{"formula": "Ti3CrC4", "sg": "R-3m", "xc": "SCAN+rVV10", "remark": "doubtful: it includes the strain energy of another functional's geometry", "energy of formation [eV per atom]": -0.73}
{"formula": "Ba3SnO4", "sg": "Amm2", "xc": "DFT (PBEsol)", "lowest optical phonon at the zone centre (negative if imaginary) [cm⁻¹]": -245.0, "onset of strong absorption (10 per μm) [eV]": 2.663, "reflectance at 589 nm [%]": 20.56, "refractive index at 589 nm": 2.659, "extinction coefficient at 589 nm": 0.000, "refractive index at 193 nm": 2.076}